DFT results

Crystal & System & Functional & Remark & Result \\
\hline
gaseous AuCl2 & name: gold dichloride & B2GP-PLYP-D3(BJ)//ωB97X-D3(BJ) & this method's mean absolute error is over its lab check's limit & adiabatic electron affinity 4.47 eV \\
gaseous SbMe(NiPr2) & name: (diisopropylamido)(methyl)antimony & ωB97M-V//ωB97X-D3(BJ) & not checked against measurements & adiabatic electron affinity 1.01 eV \\
gaseous MoO2Cl(thf) & name: chlorodioxo(tetrahydrofuran)molybdenum & ωB97M-V//ωB97X-D3(BJ) & not checked against measurements; a ground state's spin is unsure & adiabatic electron affinity for forming the anion as weakly bound fragments 1.48 eV \\
gaseous PtCpMe2 & name: (cyclopentadienyl)dimethylplatinum & ωB97M-V//ωB97X-D3(BJ) & not checked against measurements & adiabatic electron affinity 1.61 eV \\
gaseous TiF3(NCMe) & name: (acetonitrile)trifluorotitanium & ωB97M-V//ωB97X-D3(BJ) & not checked against measurements & adiabatic electron affinity (rearranged anion) 1.82 eV \\
gaseous CoH(iPr-amd) & name: (N,N'-diisopropylacetamidinato)hydridocobalt & r2SCAN-D4//ωB97X-D3(BJ) & not checked against measurements & adiabatic electron affinity 0.82 eV; VDE (anion) 1.21 eV \\
gaseous Sn(OH)(iPr-amd) & name: (N,N'-diisopropylacetamidinato)(hydroxo)tin & ωB97M-V//ωB97X-D3(BJ) & not checked against measurements; the ion is at best metastable; a dipole-bound anion wouldn't show in this basis & adiabatic electron affinity -0.05 eV \\